Simulation summary

| Crystal | Space group | Theory | Birefringence at 589 nm | Refractive index at 589 nm | Calculated height of the onset of absorption above the band gap [eV] |
|---|---|---|---|---|---|
| KLiSe | P4/nmm, #129 | an independent-particle absorption spectrum (r²SCAN, shifted to HSE06's gap) | 0.018 | 2.05 | 0.05 |
| ordered Cs0.5Rb0.5Br3 | P21, #4 | an independent-particle absorption spectrum (r²SCAN, shifted to HSE06's gap) | 1.079 | 2.19 | 0.20 |
| P8S3 | R3, #146 | an independent-particle absorption spectrum (r²SCAN+rVV10, shifted to HSE06's gap) | 0.034 | 2.66 | 0.02 |
| gallium monoxide (GaO) | Imm2, #44 | an independent-particle absorption spectrum (r²SCAN+rVV10, shifted to HSE06's gap) | 0.236 | 2.05 | 0.05 |